First-principles data

[r2SCAN+rVV10] C7H8N2S (space group P2_1/c, monoclinic): field gradient Vzz (S) = 16.0 ×10²¹ V/m², field gradient's asymmetry (S) = 0.45, quadrupole coupling size (S) = 26.8 MHz, highest NQR line (S) = 13.8 MHz